Computed values

Compound	Space group	System	Theory	Remark	Result
PdPtZrMg	F-43m	(110) slab, 9.2 Å thick	PBEsol	doubtful	density of states within about 0.2 eV of the Fermi level 0.642 states/eV per atom
GaIn2TeSe2	Cm	freestanding sheet, 2-layer stack	HISS	-	calculated smallest direct gap 2.018 eV
AlGa4Sb5	F222	Si at the Sb position (site 3 of 3), site fraction 1/15	r2SCAN+SOC	doubtful: it includes the strain energy of another functional's geometry	substitution energy 0.55 eV
Zn3Mg2S4Se	Cm	neutral vacancy on the Zn sublattice (next to 4 S), 30-atom simulation cell	DD-r2SCANH	doubtful	net spin moment of the cell 2 μB
hafnium indium carbide (Hf2InC)	R3m	(11-20) slab, 9.8 Å thick	r2SCAN+SOC	-	work function 3.40 eV
V2TaGe6	C222	(001) slab, 19.8 Å thick	PBEsol	-	work function 4.47 eV
MgCd2Zn2Se5	R3m	-	HSE06	-	calculated widest gap near the Fermi level 1.859 eV; calculated gap between filled and empty levels 1.859 eV
Lu2Na2SO3	C2	-	PET-OMAD-S+D3(BJ) (machine-learned potential)	doubtful: the cell's symmetry or starting geometry may have kept it from a lower structure	energy of mixing from NaLuO2 and NaLuS2 in the I41/amd structure 106.8 meV/atom
CuSr2P2O8	C2/m	(001) slab, 6.3 Å thick	r2SCAN	not the ground state	surface energy 0.42 J/m2
LuAlO3	Imma	Cd substituting for Al, 1 in 8	HSE06	doubtful: it includes the strain energy of another functional's geometry	substitution energy 9.33 eV
BiAs3	R-3m	-	HSE06	-	density of states within about 0.4 eV of the Fermi level 0.150 states/eV per atom
Ga2In3PSb4	R3m	(11-20) slab, 8.8 Å thick	r2SCAN	-	ionization energy 4.91 eV
AlGeO3	P-31m	(10-10) slab, 4.2 Å thick	MS-PBEl	-	ionization energy 6.54 eV
SnBaS3	C2/m	-	MACE-MPA-0 (machine-learned potential)	-	elastic Debye temperature 189.2 K
NiPtCoSi3	R3m	(11-20) slab, 7.4 Å thick	PBEsol	doubtful: the cells may differ in a second way, such as a distortion that only some of them made, so their differences needn't come from the stated change	density of states within about 0.2 eV of the Fermi level 0.552 states/eV per atom
Zn3Cd3S4Se2	P-4m2	neutral Cd antisite on the Zn site (next to 2 S and 2 Se), 24-atom simulation cell	DD-r2SCANH	-	calculated widest gap near the Fermi level 2.616 eV; calculated gap between filled and empty levels 2.616 eV
aluminum vanadate (AlVO4)	C2/m	(001) slab, 12.1 Å thick	r2SCAN	-	surface energy 0.61 J/m2
VTi2ZrN4	F222	neutral vanadium antisite on the Ti site (site 2 of 2), relative to the pure elements, supercell of 32 atoms	SevenNet-0 (machine-learned potential)	doubtful	defect formation energy 1.63 eV
Zn3CuAg2	Cmmm	(010) slab, 6.3 Å thick	r2SCAN	-	surface energy 1.21 J/m2
Ta2Sr3O8	R-3m	-	MS2	-	calculated band gap 4.52 eV
Bi2ScBa3O9	P-3m1	neutral vacancy on the Ba sublattice (site 2 of 2), 30-atom simulation cell	optB88-vdW	-	density of states within about 0.4 eV of the Fermi level 0.164 states/eV per atom
Zn3MgHg2SSe5	Cm	-	PET-OMAD-S (machine-learned potential)	-	bulk modulus 56 GPa
Pd4Rh2La2B	P4/mmm	neutral vacancy on the Rh sublattice, relative to the pure elements, supercell of 36 atoms	HSE06	doubtful: it includes the strain energy of another functional's geometry	defect formation energy 2.08 eV
Ga3In5Se4S4	P1	Sb at the Se position (site 2 of 4), site fraction 1/8	rVV10	doubtful: the moment doesn't fit the electron count, so bands are partly filled on this k-mesh	net spin moment of the cell 0.558 μB; largest spin moment on one atom 0.064 μB
SnCu2Sc2	P4/mbm	-	HSE06	-	density of states within about 0.2 eV of the Fermi level 0.303 states/eV per atom
YB4	P4/mbm	Br substituting for B (site 2 of 3), 3.12% Br	PBEsol	-	density of states within about 0.4 eV of the Fermi level 0.161 states/eV per atom
In4PtPdZr2	P4/mmm	-	r2SCAN	-	density of states within about 0.4 eV of the Fermi level 0.421 states/eV per atom; energy of mixing from ZrPdIn2 and ZrPtIn2 in the P4/mmm structure -7.377 meV/atom
Zr4Ta2C5	C2/m	-	r2SCAN+D3(BJ)-ATM	-	energy of formation -0.99 eV/atom
infinite-layer CuSrO2	P4/mmm	Si at the Cu position, 12.5% Si doping	r2SCAN+SOC	-	density of states within about 0.4 eV of the Fermi level 0.245 states/eV per atom
CSiO4	P21	neutral O vacancy (site 3 of 4), 24-atom cell	r2SCAN	-	mean outward shift of the defect site's first shell of neighbours -0.221 Å; largest shift of a host atom 0.345 Å
Hf8C2N3	C2/m	neutral vacancy on the N sublattice (site 1 of 2), relative to the pure elements, supercell of 26 atoms	HSE06	doubtful: it includes the strain energy of another functional's geometry	defect formation energy 3.28 eV
Au5MgSr	I-4m2	-	mBEEF	-	density of states within about 0.2 eV of the Fermi level 0.340 states/eV per atom